Computed values

YCoC2 (Amm2, no. 38) by DFT (r2SCAN) → shear modulus 103 GPa, elastic modulus 258 GPa
Sc6TeSe2 (P21/c, no. 14) by DFT (r2SCAN) → shear modulus 36 GPa, elastic modulus 93 GPa
Cr5O12 (Pbcn, no. 60) by r²SCAN+U → shear modulus 51 GPa, elastic modulus 122 GPa
wolframite-type manganese molybdate by DFT (r2SCAN) → shear modulus 49 GPa, elastic modulus 131 GPa
Ni5SnSe2 (I4/mmm, no. 139) by DFT (r2SCAN) → shear modulus 29 GPa, elastic modulus 71 GPa
Sc3SeS2 (Immm) by DFT (PBEsol) → shear modulus 54 GPa, elastic modulus 138 GPa
dolomite CaMg(CO3)2 (R-3) by r²SCAN+rVV10 → shear modulus 49 GPa, elastic modulus 127 GPa [lab value: shear modulus 45 GPa (dolomite), Young's modulus 116.6 GPa (dolomite)]
rhombohedral LAO (R-3c, no. 167) by r²SCAN+rVV10 → shear modulus 113 GPa, elastic modulus 287 GPa
In3AsSe2S (Pmn21, no. 31) by r²SCAN+rVV10 → shear modulus 15 GPa, elastic modulus 38 GPa
ZrMn6GaSn5 (P-6m2, no. 187) by DFT (r2SCAN) → shear modulus 55 GPa, elastic modulus 131 GPa
Sr3Pd3Sn (Cmcm) by r²SCAN+rVV10 → shear modulus 20 GPa, elastic modulus 53 GPa
CaIr2O6 (P-31m, no. 162) by DFT (r2SCAN) → shear modulus 48 GPa, elastic modulus 126 GPa
Ba2Cu2O5 (Pna21, no. 33) by r²SCAN+U → shear modulus 19 GPa, elastic modulus 49 GPa
GaV3O9 (C2/c) by r²SCAN+U → shear modulus 30 GPa, elastic modulus 74 GPa
Nd5AsTe4 (R-3m) by r²SCAN+rVV10 → shear modulus 30 GPa, elastic modulus 79 GPa
Sc4TiNi5 (P4/mmm, no. 123) by DFT (r2SCAN) → shear modulus 47 GPa, elastic modulus 126 GPa
Ag2HgGeSe2S2 (C2) by r²SCAN+rVV10 → shear modulus 13 GPa, elastic modulus 35 GPa
Ba4Zn3Ga5 (P-6m2, no. 187) by DFT (r2SCAN) → shear modulus 20 GPa
KTiNbO5 (Pnma, no. 62) by r²SCAN+rVV10 → shear modulus 41 GPa, elastic modulus 106 GPa
CoHf2N2 (I4/mmm) by DFT (r2SCAN) → shear modulus 169 GPa, elastic modulus 417 GPa
InAlSeS2 (Cmc21) by DFT (r2SCAN) → shear modulus 16 GPa, elastic modulus 39 GPa
Rb3Se2S (P-62m, no. 189) by DFT (r2SCAN) → shear modulus 8 GPa, elastic modulus 20 GPa
ζ-Fe2N-type tungsten semicarbide by DFT (r2SCAN) → shear modulus 176 GPa, elastic modulus 453 GPa [lab value: W2C (phase not stated): Young's modulus 419.72 GPa (293 K)]
MgPdTe (F-43m, no. 216) by r²SCAN+rVV10 → shear modulus 25 GPa, elastic modulus 68 GPa